Computed values

magnesium sulfide MgS in P6₃mc, #186 | DFT-LDA | average electron effective mass: 0.23 m_0
BaBi2HfO6 in R3, +1.5% shear strain between [0001] and [1-100] | r²SCAN (remark: doubtful) | average electron effective mass: 0.86 m_0
Au₃Cu₃P₂S₈ in P1, #1 | PBEsol+D3 | average electron effective mass: 0.78 m_0
C₁₀H₁₅N₃O₈ in P1, #1 | r2SCAN+D3(BJ) (remark: doubtful) | average electron effective mass: 5.13 m_0